## gaseous Sn(dmamp), name: (1-dimethylamino-2-methyl-2-propoxo)tin
binary-encounter-Bethe (BEB) theory on G0W0 levels//ωB97X-D3(BJ) results
remark: not checked against measurements
kiz (Maxwellian, Te = 2 eV): 2.7e-15 m³/s
kiz (Maxwellian, Te = 3 eV): 1.2e-14 m³/s
kiz (Maxwellian, Te = 5 eV): 5e-14 m³/s
kiz (Maxwellian, Te = 10 eV): 2.1e-13 m³/s

## gaseous GaFI, name: fluoroiodogallium
binary-encounter-Bethe (BEB) theory on G0W0 levels//ωB97X-D3(BJ) results
remark: not checked against measurements
kiz (Maxwellian, Te = 2 eV): 3.9e-16 m³/s
kiz (Maxwellian, Te = 3 eV): 2.9e-15 m³/s
kiz (Maxwellian, Te = 5 eV): 1.7e-14 m³/s
kiz (Maxwellian, Te = 10 eV): 7.5e-14 m³/s

## gaseous AlH2Me, name: dihydrido(methyl)aluminium
binary-encounter-Bethe (BEB) theory on G0W0 levels//ωB97X-D3(BJ) results
remark: not checked against measurements
kiz (Maxwellian, Te = 2 eV): 1.8e-16 m³/s
kiz (Maxwellian, Te = 3 eV): 1.7e-15 m³/s
kiz (Maxwellian, Te = 5 eV): 1.1e-14 m³/s
kiz (Maxwellian, Te = 10 eV): 5.8e-14 m³/s

## gaseous Cu(allyl)2, name: bis(allyl)copper
binary-encounter-Bethe (BEB) theory on G0W0 levels//ωB97X-D3(BJ) results
remark: not checked against measurements
kiz (Maxwellian, Te = 2 eV): 1.3e-15 m³/s
kiz (Maxwellian, Te = 3 eV): 6.6e-15 m³/s
kiz (Maxwellian, Te = 5 eV): 3.3e-14 m³/s
kiz (Maxwellian, Te = 10 eV): 1.5e-13 m³/s